Calculated properties

Crystal & Space group & System & Method & Remark & Result \\
\hline
tetragonal CuNb$_{2}$MoCo$_{8}$ & P$\bar{4}$m2 & cell parameters taken from TiNb$_{2}$MoCo$_{8}$ & PBE & - & density of states within about 0.4 eV of the Fermi level 1.388 states/eV per atom; spin polarisation near the Fermi level -30.83 %; largest spin moment on one atom 1.267 μB \\
LaGe & Cmcm & - & PBEsol & - & density of states within about 0.4 eV of the Fermi level 0.844 states/eV per atom \\
rhombohedral Ge$_{3}$Bi$_{2}$Te$_{6}$ & R3m & under biaxial strain of +1% in the (0001) plane & rev-vdW-DF2 & - & density of states within about 0.4 eV of the Fermi level 0.240 states/eV per atom \\
cubic NiCo$_{2}$S$_{4}$ & Fd$\bar{3}$m & uniaxial [110] strain of -0.8% & PBEsol & - & density of states within about 0.4 eV of the Fermi level 0.513 states/eV per atom; energy relative to the unstrained cell 0.456 meV/atom; uniaxial stress, positive in tension -1.201 GPa \\
tetragonal TiTaNbCo$_{9}$ & P4mm & (001) in-plane biaxial strain of +2%, no out-of-plane cell relaxation & PBE & - & density of states within about 0.4 eV of the Fermi level 1.269 states/eV per atom; energy relative to the unstrained cell 14.10 meV/atom; mean in-plane stress, positive in tension 9.463 GPa \\
orthorhombic Zn$_{6}$B$_{2}$C$_{3}$O$_{3}$ & Pmm2 & under 9 GPa & LDA & - & density of states within about 0.4 eV of the Fermi level 0.196 states/eV per atom \\
ZrTiSi4 & C2/m & +0.5% biaxial strain in the (010) plane & r2SCAN & - & density of states within about 0.4 eV of the Fermi level 0.278 states/eV per atom; energy relative to the unstrained cell 0.531 meV/atom; mean in-plane stress, positive in tension 1.242 GPa \\
orthorhombic W$_{2}$MoVS$_{8}$ & Pmm2 & - & rSCAN & - & density of states within about 0.4 eV of the Fermi level 0.222 states/eV per atom \\
orthorhombic ordered Zr$_{0.5}$Ti$_{0.5}$Ge & Pmma & - & PBEsol & - & density of states within about 0.4 eV of the Fermi level 0.544 states/eV per atom \\
TaNbO4 & Pmmm & - & r2SCAN & - & density of states within about 0.4 eV of the Fermi level 0.375 states/eV per atom \\
Pt4Ni2CuAgAl8 & Imm2 & +2% biaxial strain in the (001) plane & r2SCAN & - & density of states within about 0.4 eV of the Fermi level 0.277 states/eV per atom \\
cubic CoNi$_{3}$Si$_{8}$ & Pm$\bar{3}$m & under biaxial strain of -0.8% in the (110) plane & PBEsol & doubtful & density of states within about 0.4 eV of the Fermi level 0.165 states/eV per atom \\
WS3 & P6/mmm & - & r2SCAN & - & density of states within about 0.4 eV of the Fermi level 0.483 states/eV per atom \\
TaMo3S5Se3 & Pm & - & PBE+D3(BJ) & - & density of states within about 0.4 eV of the Fermi level 0.233 states/eV per atom \\
orthorhombic Pb$_{5}$Ge$_{2}$Si$_{5}$ & Pmm2 & - & PBEsol & - & density of states within about 0.4 eV of the Fermi level 0.189 states/eV per atom \\
orthorhombic TaWMo$_{2}$Se$_{8}$ & Pmm2 & under biaxial strain of +0.75% in the (010) plane & GFN1-xTB (tight binding) & - & density of states within about 0.4 eV of the Fermi level 0.296 states/eV per atom; energy relative to the unstrained cell 1.173 meV/atom; mean in-plane stress, positive in tension 1.270 GPa \\
monoclinic CdNiSeTe & Cm & - & PBE & - & density of states within about 0.4 eV of the Fermi level 0.709 states/eV per atom \\
hexagonal Au$_{2}$HgSn & P$\bar{6}$m2 & - & PBEsol & - & density of states within about 0.4 eV of the Fermi level 0.350 states/eV per atom \\
hexagonal NbSSe & P$\bar{6}$m2 & uniaxial [0001] strain of +3% & PBE+D3(BJ) & doubtful & density of states within about 0.4 eV of the Fermi level 0.694 states/eV per atom \\
trigonal NaLiMg$_{2}$Pd$_{2}$H$_{6}$ & P$\bar{3}$m1 & - & revPBE & - & density of states within about 0.4 eV of the Fermi level 0.126 states/eV per atom \\
monoclinic Nb$_{3}$MoS$_{5}$Se$_{3}$ & Cm & - & PBE & doubtful & density of states within about 0.4 eV of the Fermi level 0.581 states/eV per atom \\
rhombohedral Ga$_{4}$C & R$\bar{3}$m & (0001) in-plane biaxial strain of +1%, no out-of-plane cell relaxation & PBE & - & density of states within about 0.4 eV of the Fermi level 0.314 states/eV per atom; energy relative to the unstrained cell 1.126 meV/atom; mean in-plane stress, positive in tension 1.035 GPa \\
orthorhombic HfZrNi$_{2}$Al$_{2}$ & Amm2 & under biaxial strain of -2% in the (001) plane & PBEsol & - & density of states within about 0.4 eV of the Fermi level 0.510 states/eV per atom; energy relative to the unstrained cell 10.89 meV/atom; mean in-plane stress, positive in tension -5.808 GPa \\
HfZr3Cu2 & P2/m & - & vdW-DF-cx & - & density of states within about 0.4 eV of the Fermi level 0.659 states/eV per atom \\